Computed values

second intermediate in the aqueous cleavage of the Si-H bond of Si(GeH3)(SiH3)(OH)-H (a cluster model of SiGe) by F⁻, 3 further explicit waters, etchant at 1 mol/L, associative path; at this point: with the bond broken and a new group on the center | B3LYP-D4/C-PCM | r(Si–H_leaving) 3.457 Å | internuclear separation R(Si–F) of the new bond 1.650 Å | entering group–reaction centre–leaving group bond angle 139 deg
intermediate in the aqueous cleavage of the Si-H bond of SiH(GeH3)2-H (a cluster model of SiGe) by HF, 3 further explicit waters, etchant at 1 mol/L, associative path; at this point: adduct | B3LYP-D4/C-PCM | r(Si–H_leaving) 1.487 Å | internuclear separation R(Si–F) of the new bond 1.869 Å | entering group–reaction centre–leaving group bond angle 88 deg